Calculated properties

SnCd2Pb2Se5 [P-1, no. 2], pressurized to 3 GPa
functional: DFT-PBEsol
volume: 24 Å³ per atom

NpP [Pm-3m]
functional: rVV10
bulk modulus: 97 GPa